First-principles data

## Ca$_2$Ni$_6$Cu$_3$Ag (No. 44), +0.75% uniaxial strain along [001]
r²SCAN results
mean density of states in a window of roughly ±0.4 eV centred on E$_F$: 0.943 states/eV per atom
E(ε) − E(0): 0.340 meV/atom
uniaxial stress σ (positive in tension): 1.054 GPa

## Ni$_5$S$_5$O$_3$ (No. 8)
GGA-PBEsol results
mean density of states in a window of roughly ±0.4 eV centred on E$_F$: 0.602 states/eV per atom

## Y8P4TeSe3 (Imm2)
SCAN results
mean density of states in a window of roughly ±0.4 eV centred on E$_F$: 0.354 states/eV per atom

## La2Pt8NiPd (P6/mmm), -2% biaxial strain in the (10-10) plane
r²SCAN results
mean density of states in a window of roughly ±0.4 eV centred on E$_F$: 0.662 states/eV per atom
E(ε) − E(0): 14.04 meV/atom
average in-plane stress (σ$_{xx}$ + σ$_{yy}$)/2 (tensile > 0): -6.412 GPa

## Co$_7$Al$_2$ (No. 164), no spin
r2SCAN-L results
mean density of states in a window of roughly ±0.4 eV centred on E$_F$: 2.168 states/eV per atom

## TaNb$_6$Co$_6$ (No. 166), -1.5% biaxial strain in the (10-10) plane
r²SCAN results
mean density of states in a window of roughly ±0.4 eV centred on E$_F$: 0.963 states/eV per atom
E(ε) − E(0): 9.333 meV/atom
average in-plane stress (σ$_{xx}$ + σ$_{yy}$)/2 (tensile > 0): -7.036 GPa

## Ta4ReWMnFe (Pmm2)
r²SCAN results
mean density of states in a window of roughly ±0.4 eV centred on E$_F$: 0.561 states/eV per atom
degree of spin polarisation around E$_F$: 16.84 %
highest spin magnetic moment among all atomic sites: 1.798 Bohr magnetons

## Ir$_2$AlIn (No. 164)
GGA-PBEsol results
mean density of states in a window of roughly ±0.4 eV centred on E$_F$: 0.407 states/eV per atom

## Sc$_5$Ir$_6$Al (No. 71)
N12 results
mean density of states in a window of roughly ±0.4 eV centred on E$_F$: 0.261 states/eV per atom

## orthorhombic TiNiSi (No. 62), +2.4% shear strain between [010] and [001]
AM05 results
mean density of states in a window of roughly ±0.4 eV centred on E$_F$: 0.541 states/eV per atom

## TiWCo$_5$RhAl$_4$ (No. 47)
r²SCAN results
mean density of states in a window of roughly ±0.4 eV centred on E$_F$: 0.370 states/eV per atom
degree of spin polarisation around E$_F$: 47.31 %
highest spin magnetic moment among all atomic sites: 1.100 Bohr magnetons

## Y$_3$TiCo$_8$ (No. 160)
r²SCAN results
remark: doubtful
mean density of states in a window of roughly ±0.4 eV centred on E$_F$: 0.837 states/eV per atom
degree of spin polarisation around E$_F$: -47.29 %
highest spin magnetic moment among all atomic sites: 1.626 Bohr magnetons